Computed values

| Formula | Case | Method | Remark | Result |
|---|---|---|---|---|
| CH₂CCH* → CH₂CC* + H* on Cu(111) | - | optB88-vdW//rev-vdW-DF2 | the same calculation in rev-vdW-DF2 missed its lab check | activation barrier from the adsorbed reactant 1.48 eV |
| lone Rh adatom at a step of Ir(100) whose edge runs along a close-packed row | - | transition-state theory on PBEsol with r2SCAN+rVV10's prefactor | the same calculation in r2SCAN+rVV10 missed its lab check on barriers | rate per path of hopping on the terrace (25 °C) 7.3e-06 s⁻¹; rate per path of hopping on the terrace (100 °C) 0.025 s⁻¹; rate per path of hopping on the terrace (250 °C) 270 s⁻¹; rate per path of hopping on the terrace (400 °C) 46000 s⁻¹ |
| the gas-phase dissociative ionization e⁻ + CuH(dmap) → Cu(dmap)⁺ + H + 2 e⁻ | dmap: 1-dimethylamino-2-propoxo | B2GP-PLYP-D3(BJ)//ωB97X-D3(BJ) | not checked against measurements | thermochemical threshold energy at 0 K 9.27 eV |
| H₂ adsorbate on the Co/Si-terminated CoSi(100) facet | - | RPBE//rev-vdW-DF2 | the same calculation in rev-vdW-DF2 missed its lab check on binding energies | harmonic free energy of adsorption at 10 Pa (200 °C) 0.57 eV; harmonic free energy of adsorption at 10 Pa (300 °C) 0.77 eV; harmonic free energy of adsorption at 10 Pa (400 °C) 0.97 eV |
| amorphous InGaZnO4 | Ga atom (bonded to 4 O; 2.90 Å from the defect) at interstitial H (charge -1; as H on metal; nearest metals Ga at 1.7 Å, Zn at 1.8 Å, Ga at 2.9 Å, Zn at 2.9 Å and Ga at 3.2 Å) | HSE06 on r2SCAN geometries | such values missed their lab check; a learned potential made the glass; usually not the lowest form at this charge; the sign means little, as η is near 1 | quadrupole coupling C_Q of ⁷¹Ga 15.0 MHz |
| monoclinic HfO₂ | Wᵢ defect, charge -3, spin 1/2, about C1 symmetry, nucleus: Hf with 7 O at 2.05 to 2.24 Å, 4.4 Å from the atom with the most spin | PBEsol on HSE06 geometries | hardly checked against measurements for such a metal; this charge is never the stable one; the isotropic part lacks core polarization | isotropic ¹⁷⁷Hf hyperfine coupling a 16.0 MHz; axial ¹⁷⁷Hf hyperfine coupling b (A∥ = a + 2b) 0.94 MHz |
| interstitial N at the coincidence interface of B20 CoSi(001) with N-terminated TiN(111) | one solute atom per 1.15 nm², matched at 6:15 surface cells, rotated by 0°, TiN strained by 1.5% and -2.4% | DFT-PBEsol | the same calculation in r2SCAN missed its lab check; an idealized interface, with no sites tried inside the TiN; the interface was relaxed in a higher electronic state | Rice-Wang change in the work of separation per solute atom (negative if embrittling) (solute on the TiN fracture surface) 0.14 eV |
| elementary step H₂O* → OH* + H* on O-covered Mo(110) with 15.2 preadsorbed O atoms per nm² | 1.12 nm² cell | optB88-vdW//rev-vdW-DF2 | the same calculation in rev-vdW-DF2 missed its lab check on clean surfaces' barriers; the barrier may be too high, as the path starts above the reactants' lowest state; the surface itself rearranges; the layer rearranges into a higher form than its reference, and a lower one may exist | energy of the transition state relative to the gas-phase reactant 3.11 eV; energy of the transition state less that on the clean surface, both relative to the gas 3.40 eV |
| gaseous AlMe2(OSiMe3)⁻ | doublet, anion of: dimethyl(trimethylsiloxo)aluminium | ωB97X-D3(BJ) | the ion is at best metastable | zero-point energy 5.058 eV |
| H⁺ release from aqueous [Zn(C₃H₃O₄)(H₂O)₅]⁺ with elimination of H₂O to form dissolved [Zn(C₃H₂O₄)(H₂O)₄] | ligand, in any protonation state: malonate | LC-ωPBE-D3(BJ)/SMD//B3LYP-D4 with no outer waters and a literature proton hydration energy | the same calculation in ωB97M-V/SMD missed its lab check; the method's mean absolute error on like measurements is 4.1 log units | pKa at 25 °C 1.1 |
| substitutional N on the O site in amorphous In-Ga-O (In:Ga = 3:1) | at an O site originally bonded to Ga at 1.97 Å, In at 2.12 Å, In at 2.19 Å, In at 2.32 Å | HISS | a learned potential made the glass; not checked against measurements, and a related check on crystals missed; one site in one model | transition level below conduction band (+1/-1) 0.78 eV; transition level above valence band (+1/-1) 2.51 eV |
| GaN | Ag_Ga defect, charge -2, no free-carrier scattering, 1e20 defects/cm³ | r2SCAN + T-matrix and Boltzmann transport | this method missed its lab check on dopants that give free carriers; the defect's scattering is probably a little low | mean phonon-defect scattering rate from the force-constant change alone (1 THz) 0.14 ns⁻¹; mean phonon-defect scattering rate from the force-constant change alone (1.5 THz) 0.86 ns⁻¹; mean phonon-defect scattering rate from the force-constant change alone (2 THz) 5.8 ns⁻¹; mean phonon-defect scattering rate from the force-constant change alone (3 THz) 99 ns⁻¹; mean phonon-defect scattering rate from the force-constant change alone (4 THz) 66 ns⁻¹; mean phonon-defect scattering rate from the force-constant change alone (6 THz) 77 ns⁻¹ |
| the gas-phase dissociative electron attachment e⁻ + Hf(EtCp)(NMe2)3 → Hf(NMe2)3 + EtCp⁻ | - | B2GP-PLYP-D3(BJ)//ωB97X-D3(BJ) | not checked against measurements | thermochemical threshold energy at 0 K 2.78 eV |
| the gas-phase ligand exchange SiCl(CH3)3 + Zn(C2H5)2 → Si(CH2CH3)(CH3)3 + Zn(C2H5)Cl | - | PBE0-D3(BJ)//ωB97X-D3(BJ) | not checked against measurements | reaction enthalpy at 298 K -55.4 kJ/mol |
| loss of one I atom from adsorbed Al(C₂H₅)I to the surface, forming Al(C₂H₅)* and I*, on Al-terminated CuAl₂(001) (θ phase) | - | harmonic transition-state theory on rev-vdW-DF2 | this method missed its lab check on barriers; the saddle has no imaginary mode on a rigid slab | log10 of the forward rate constant in s⁻¹ (200 °C) 9.7; log10 of the forward rate constant in s⁻¹ (300 °C) 10.2; log10 of the forward rate constant in s⁻¹ (400 °C) 10.6; log10 of the backward rate constant in s⁻¹ (300 °C, per site at unit coverages) 11.0 |
| (Mg, Hf) co-doped layered hexagonal AlN with 8.33% Mg and 8.33% Hf on the cation sites, layers held flat | stress-free, one quasi-random Al40Mg4Hf4N48 cell | HSE06 on r2SCAN+rVV10 geometries | this method missed its lab check | calculated band gap (counting any defect levels) 3.4 eV |